Calculated properties

crystal & theory & remark & energy barrier for migration along [1-210] of the pair formed by Cl on a Ru site and a Ru vacancy [eV] & energy barrier for migration along [10-1-1] of the pair formed by Cl on a Ru site and a Ru vacancy [eV] & Cl interstitial/interstitialcy migration energy, [1-210] direction [eV] & Cl interstitial/interstitialcy migration energy, [10-1-1] direction [eV] \\
\hline
boundary diffusion of Cl in hcp Ru along the (10-12)[1-210] symmetric tilt boundary & DFT (PBEsol) & the same calculation in r2SCAN missed its lab check & 2.02 & 2.68 & 1.04 & 3.94 \\